Calculated properties

r²SCAN+rVV10 run on Ca₂AsCl (R-3m, #166) finished: net magnetization = 0.0 μB per atom
r²SCAN+rVV10 run on La-Ir-Au compound La₂IrAu (Fm-3m, #225) finished: net magnetization = 0.0 μB per atom
DFT-HSE06 run on ZnNiSb₂F₁₆ (P2₁/c, #14) finished: theoretical energy gap = 3.2 eV
PET-MAD, on a structure that it relaxed and DFT didn't run on monoclinic CoSb₂(100) surface (P2₁/c, #14) finished: E_ads(C) (MLIP relaxation and energy) = 3.69 eV, CO adsorption energy from relaxation with a machine-learned potential = -1.80 eV, ΔE_C* − ΔE_CO* (ML potential, structure optimized with the same potential) = 5.49 eV
an optimally tuned hybrid (PBE-based, with a spin-orbit correction) run on InHf₂SbO₈ (C2/m, #12) finished: theoretical direct–fundamental bandgap difference (optimally tuned hybrid functional) = 0.00 eV
the study of doping limits (r²SCAN, against HSE06's band edges) run on cotunnite HfO₂ (Pnma, #62) finished: n-type pinning energy below the CBM = -0.31 eV, p-type doping limit relative to the valence band maximum = 1.21 eV
VASP (PBEsol) run on 4H-SiC sample with 10^20.7 aluminum impurity atoms per cubic centimeter, grown at an anion share of 1 and a temperature of 1400 °C finished: log₁₀ of the valence-band hole concentration in cm⁻³ = 20.70, supersaturation expressed as a chemical potential difference = 0.634 eV
VASP (PBEsol) run on InAs with 47% GaAs, doped with 10^18.45 cm⁻³ Cd, grown at 500 °C with anion share 0.2 and 10^−1 bar of hydrogen, annealed at 400 °C (remark: an upper limit) finished: decimal logarithm of the compensation charge density in cm⁻³ = 12